DFT results

Compound; Symmetry; Method; Film's extinction coefficient k at 365 nm; Film's refractive index n at 365 nm
Sm4SnS2; Cmcm; r2SCAN, with independent particles; 1.90; 2.07